First-principles data

HexSH adsorbed on Ru(0001), with a quarter layer of O in hcp hollows (2×2), coverage 0.99 per nm², intact / rev-vdW-DF2 / shortest adsorbate–surface S–Ru distance: 2.41 Å
thiophene adsorbed on bare RuO2(110), coverage 0.85 per nm², intact / rev-vdW-DF2 / shortest adsorbate–surface S–Ru distance: 2.42 Å
SO2 adsorbed on bare RuAl(110), coverage 1.00 per nm², intact / r²SCAN+rVV10 / shortest adsorbate–surface S–Ru distance: 2.24 Å / shortest adsorbate–surface O–Al distance: 1.88 Å / largest change in S-O bond length on adsorption: 0.137 Å